Simulation summary

Crystal, Space group, Method, Average distance from the Sb site to its 9 nearest neighbors [Å]
Ni8PSb2, "C2/m, No. 12", DFT (r2SCAN), 2.592